Simulation summary

formula, space group, case, functional, Seebeck coefficient at 300 K (doping 1e+18 per cm³) [μV/K], Seebeck coefficient at 300 K (doping 1e+19 per cm³) [μV/K], Seebeck coefficient at 300 K (doping 1e+20 per cm³) [μV/K]
silver beryllium tin selenide Ag2BeSnSe4, I-4, conduction-band electrons, HSE06 + spin-orbit coupling, -253, -96, -29